Calculated properties

formula	space group	method	volume expansion upon Li insertion [%]	average Li intercalation voltage [V]	decomposition energy after filling with lithium (negative if stable) [meV/atom]	average binding energy Eb of Li inserted into the lattice voids [eV]
Y3Al3V2O12	Ia-3d	r2SCAN+U	1.7	-0.81	56	-0.81